Computed values

According to HSE06, La3Ru2Si3 (space group C2/m) (on the lattice of La3Ru2Ge3) has a calculated band gap of 0.0 eV.
According to r²SCAN, W2RuNi (space group P4/mmm) has a bulk modulus of 305 GPa.
At the TM level, wolframite-type ScTaO4 (space group P2/c, monoclinic) (+2.4% [010] uniaxial strain, lateral dimensions fixed) (remark: doubtful) shows an electron effective mass of 2.54 m_e.
According to LAK, CsVAs2O7 (space group C2, monoclinic) (under biaxial strain of +1.5% in the (010) plane) has a calculated band gap of 1.3 eV.
At the r2SCAN+rVV10 level, stibnite Sb2S3 (under biaxial strain of -0.75% in the (100) plane) shows a calculated band gap of 1.4 eV. In the lab, unstrained Sb2S3 (Pnma) shows a band gap of 1.78 eV (298 K, direct).
At the HSE06 level, Ge (space group P43212) (+0.5% biaxial strain in the (001) plane) shows a lattice constant a of 5.966 Å, a lattice constant c of 7.019 Å, a density of 5.794 g/cm³, a mean distance to the nearest neighbour of 2.490 Å, a shortest distance from Ge to its first shell of neighbours of 2.490 Å and a longest distance from Ge to its first shell of neighbours of 2.513 Å. Experimentally, Ge (γ, tP12, P43212) has a density of 5880 kg/m³ (metastable, decompressed from high pressure). Experimentally, unstrained Ge (γ, tP12, P41212) has a = 5.93, c = 6.98 Å (metastable, decompressed from β-Ge).
According to r²SCAN, Sr2LaTaO6 (space group R-3) has a bulk modulus of 131 GPa.
At the PBEsol level, PtF3 (space group P321, trigonal) shows a density of states within about 0.4 eV of the Fermi level of 0.427 states/eV per atom.
According to HSE06, Al2SnTe (space group I-42d, tetragonal) (remark: doubtful) has an electron effective mass of 0.18 m_e.
At the HSE06 level, Fe2Mg2OTe3 (space group P-4m2) (spins parallel) shows a magnetic moment of 1.0 μB/atom.
According to PBEsol, Cs3RhH6 (space group Fm-3m, cubic) has a calculated smallest direct gap of 2.721 eV.
At the r²SCAN level, SrY2S3 (space group Immm, orthorhombic) shows a density of states within about 0.2 eV of the Fermi level of 0.348 states/eV per atom and an energy relative to the P-3m1 (form 1) structure of 32.21 meV/atom.